Crystal	System	Functional	Remark	Minimum bond distance r_min(O–Zn) [angstrom]	Largest bonded O–Zn distance [angstrom]	Bond length between surface O and adsorbate Sn [angstrom]
hydroxylated wurtzite ZnO(0001), with 5.6 bridging OH per nm²	surface O atom (bonded to 2 Zn, and to Sn of the adsorbate; 0.2 Å above the adsorbate-free surface's top heavy atom) beside the adsorbed product of the step O-Sn(OMe)3* + H2O → O-Sn(OH)(OMe)2* + MeOH (earlier: Sn(OMe)4 monomer binds at O-H and loses OMe as MeOH), coverage 0.92 per nm²	r2SCAN+rVV10	the slab has an unscreened polarization field; the product may have lower forms	1.99	2.19	1.95